crystal	symmetry	theory	distance to the next valence band of its spin [eV]
Cs2V2O5	C2/m	r2SCAN+U	0.00